DFT-r2SCAN run on perovskite FeKF3 finished: formation energy per atom = -2.68 eV per atom
DFT-r2SCAN run on monoclinic BePO2N (Cc) finished: formation energy per atom = -2.00 eV per atom